Simulation summary

According to r2SCAN, the S(O)–V(O) complex in beta-Ga2O3 (space group C2/m) (most stable geometry for each charge state) (remark: not checked against measurements) has a relaxation volume ΔV_rel of the 0 charge state of 6.9 Å^3, a biaxial strain coefficient of the formation energy, (001) plane, tensile strain positive, charge state q = 0 of -1 meV/% and a strain coefficient of the formation energy for uniaxial stress along [100], tension positive, charge state q = 0 of -24 meV/%.

At the LDA level, a bilayer of H-MoSTe (S-Mo-Te from the bottom) on H-MoSTe (Te-Mo-S from the bottom) in AbA AcA stacking (sites lettered from the bottom, anions in capitals) (remark: not checked against measurements; rough, as the gap is nearly or fully closed) shows an energy measured from that of the AbA BaB registry of 68.72 meV per unit cell and a perpendicular distance between facing atomic planes of neighbouring layers of 3.532 angstrom.

According to rev-vdW-DF2, the band of the rock of NH2 bonded to Si (6 modes per cell) at the reacting site before the step N-H* + HfBr4 → N-HfBr3* + HBr on β-Si3N4(0001) with 6.0 NH2/nm² and 6.0 NH/nm² (in-plane cell area of 1.5 nm²) (remark: not checked against measurements) has an infrared intensity per cell for polarization perpendicular to the surface of 11 km/mol.

At the r2SCAN on HSE06 geometries level, the Li(Al)–Zn(Al) complex in AlN (charge -1, spin 1, about Cs symmetry, nucleus: Zn with 4 N at 1.98 to 2.04 Å, part of the defect, 3.16 Å from the atom with the most spin) (remark: the isotropic part lacks core polarization) shows an a_iso(⁶⁷Zn) of -12.6 MHz and a b(⁶⁷Zn) (hyperfine convention A∥ = a + 2b) of -2.34 MHz.